First-principles data

compound & case & functional & remark & Zn 2p3/2 binding energy (referenced to the vacuum level of the adsorbate-free surface, calibrated to one measured line) [eV] \\
\hline
hydroxylated wurtzite ZnO(0001), with 5.6 bridging OH per nm² & surface Zn atom (bonded to 4 O; 1.3 Å below the adsorbate-free surface's top heavy atom; one of 2 alike) beside intact adsorbed Cl2, coverage 0.92 per nm² & HSE06 ΔSCF on r2SCAN+rVV10 geometries & its lab check passed, but had no case like this; the slab has an unscreened polarization field; partly dissociated, with a bond stretched by over 18%; the slab's own field lowers the top's lines by roughly 0.2 eV against the substrate's; its calibration, in a metal, may not carry over; at best metastable, as a reacted form is lower; a bond of the surface opens & 1024.77 \\